compound; symmetry; system; theory; remark; magnetization M [μB per atom]; experimental value
CeLaFe4; No. 216; -; DFT-PBEsol; doubtful; 0.92; -
L12 PtNi3; No. 221; lattice parameters set to MnNi3 values; SCAN; -; 0.70; unstrained PtNi3 (Cu3Au type, Pm-3m): saturation moment per atom 0.415 μB (0 K, ordered state)
CoPdSi; No. 189; AFM stacking of FM (0001) layers; DFT (r2SCAN); -; 0.00; -
Ni (nickel); No. 194; -; DFT (r2SCAN); -; 0.70; Ni (fcc, Fm-3m): saturation moment per atom 0.61 μB
NaTiNBr; No. 160; +1.5% isotropic strain within the (0001) plane; DFT-PBEsol; -; 0.25; -
Ag2NiVF7; No. 74; -; PBE+U; -; 0.00; -
pyrophanite (manganese titanate); No. 148; strained +1.12% in shear between [1-100] and [11-20]; DFT-PBE; -; 0.00; -
SrCaRu2O6; No. 121; -; DFT (r2SCAN); -; 0.40; -
Pb2TiMnO6; No. 123; -; DFT-PBEsol; -; 0.30; -
MnRu2Si; No. 225; lattice parameters set to MnFe2Si values; DFT-PBEsol; -; 0.70; -
TiBr3 (titanium tribromide); -; two-dimensional crystal; hybrid DFT (HSE06); -; 0.25; -
KLaCrO3; No. 5; +2.4% biaxial (001) strain at constant perpendicular cell length; hybrid DFT (HSE06); -; 0.00; -